Task: estimate the LDA result for the (001) face of MnZnTe2 in Pnnm (6.3 Å thick).
Answer: specific surface energy 0.6 J m-2

Task: estimate the r²SCAN+D3(BJ) result for the (010) face of monoclinic NaOH (11.8 Å thick) (remark: doubtful: it includes the strain energy of another functional's geometry).
Answer: specific surface energy 0.6 J m-2

Q: What does LDA (VWN) give for the (110) face of zinc-blende GaBi (11.2 Å thick) (remark: doubtful: it includes the strain energy of another functional's geometry)?
A: The specific surface energy is 0.5 J m-2.

Q: What does PBEsol give for the (11-20) face of CoNi in R-3m (3.7 Å thick)?
A: The specific surface energy is 2.8 J m-2.

Task: estimate the SevenNet-l3i5 (machine-learned potential) result for the (001) face of RuNiGeSi in P21 (9.5 Å thick).
Answer: specific surface energy 1.2 J m-2

Task: estimate the MACE-MPA-0 (machine-learned potential) result for the (100) surface of SnSiO4 in C2 (5.0 Å film).
Answer: specific surface energy 1.1 J m-2

Task: estimate the BLYP result for the (11-20) face of Pb4SnS2Te3 in R-3m (4.4 Å thick) (remark: doubtful: it includes the strain energy of another functional's geometry).
Answer: specific surface energy 0.1 J m-2

Task: estimate the PBE+D3 result for the (11-20) face of Ga3AsSb2 in P3m1 (8.5 Å thick) (remark: doubtful: it includes the strain energy of another functional's geometry).
Answer: specific surface energy 0.6 J m-2

Q: What does SevenNet-l3i5 (machine-learned potential) give for the (11-20) face of TaMoCN in P3m1 (5.9 Å thick)?
A: The specific surface energy is 1.6 J m-2.

Task: estimate the PBE+D3(BJ) result for the (100) surface of MgSiO3 in C2/m (18.5 Å film) (remark: doubtful: it includes the strain energy of another functional's geometry).
Answer: specific surface energy 0.5 J m-2

Task: estimate the r²SCAN+rVV10 result for the (100) face of GeSiN2O in P21 (19.2 Å thick) (remark: doubtful: it includes the strain energy of another functional's geometry).
Answer: specific surface energy 1.9 J m-2

Q: What does PET-OMAD-S (machine-learned potential) give for the (110) face of TaAs2 in C2/m (12.5 Å thick)?
A: The specific surface energy is 1.5 J m-2.